First-principles data

TaRuCu (space group I4mm, #107), manganese on the ruthenium site (Mn(Ru)), 1 in every 9 substituted | optPBE-vdW | N(E) within ~0.4 eV of E_F 0.489 states/eV per atom
ZrI2Cl (space group Amm2, #38), fluorine on the chlorine site (F(Cl)), with 25% fluorine | HSE06+D3(BJ) | theoretical maximum bandgap in the neighbourhood of the Fermi energy 0.998 eV | theoretical E_LUMO − E_HOMO 0.840 eV
Hf5Fe4Zn (space group P4/mmm, #123) | vdW-DF3-opt1 | theoretical bandgap 0.00 eV
Sc5Ge3 (space group P63/mcm), Na substituting for Sc (15-fold site), 1 in 20 | DFT (r2SCAN) | cell length a 7.932 Å | lattice parameter c 5.961 Å | doped-site bond distance d_avg, averaged over the 15 nearest neighbours 3.305 Å | ΔV/V (per-atom volumes) 0.925 %
BaSr2O3 (space group Immm, #71) | DFT (r2SCAN) | mean atomic volume 18.5 Å^3/atom
Ag5Hg4P8Cl5 (space group C2/m, #12), neutral silver vacancy defect (Vac(Ag)) (3-fold site), periodic cell with 44 atoms | B1WC (remark: doubtful: the cells may be in different spin or electronic states, so their differences needn't come from the stated change) | theoretical maximum bandgap in the neighbourhood of the Fermi energy 1.743 eV
ZrAl17B36 (space group R-3m, #166) | HSE12+SOC | N(E) within ~0.4 eV of E_F 0.084 states/eV per atom
Ti2NbAl5 (space group I4/mmm, #139), indium on the aluminum site (In(Al)) (next to 8 Al and 4 Nb), 1 in every 25 substituted | DFT (r2SCAN) | substitution energy E_sub 0.91 eV